Calculations on the neutral In vacancy (V(In)) in C2InSiZr4 (P-6m2, No. 187) (32-atom simulation cell, with respect to the elemental phases) with HSE06 (remark: doubtful: it includes the strain energy of another functional's geometry) yield a defect formation energy of 3.0 eV.
Calculations on a $\mathrm{Vac_{S}}^{0}$ center (site 2 of 6) in trigonal NbSnPtS$_6$ (P3m1) (36-atom simulation cell, with respect to the elemental phases) with rVV10 yield a defect formation energy of 1.4 eV.
Calculations on a $\mathrm{Vac_{Ge}}^{0}$ center (site 1 of 2) in orthorhombic La$_5$Ge$_2$Te (Fmmm) (32-atom simulation cell, with respect to the elemental phases) with MACE-MPA-0 (machine-learned potential) yield a defect formation energy of 2.4 eV.
Calculations on a neutral Zn vacancy in TaCu3Zn2 (P4/mmm) (24-atom cell, from the pure elements) with PBEsol (remark: doubtful) yield a defect formation energy of 1.6 eV.
Calculations on a $\mathrm{Vac_{Si}}^{0}$ center (next to 2 Ge and 2 Si) in tetragonal Si$_3$Ge$_2$Sn (I-4m2) (30-atom simulation cell, with respect to the elemental phases) with PBEsol (remark: doubtful: a label or description may not fit the structure that was computed) yield a defect formation energy of 0.8 eV.
With r2SCAN, we obtain for a $\mathrm{Ru_{Y}}^{0}$ center (12-fold site) in trigonal Y$_6$RuGa$_2$ (P31m) (27-atom simulation cell, with respect to the elemental phases) a defect formation energy of 0.8 eV.
Calculations on a $\mathrm{S_{Se}}^{0}$ center in orthorhombic CdHgSSe (Pmn2$_1$) (32-atom simulation cell, with respect to the elemental phases) with r2SCAN yield a defect formation energy of -0.1 eV.
With PBEsol, we obtain for a $\mathrm{Vac_{Ag}}^{0}$ center in monoclinic MgAgCl$_3$ (P2$_1$/m) (40-atom simulation cell, with respect to the elemental phases) a defect formation energy of 0.9 eV.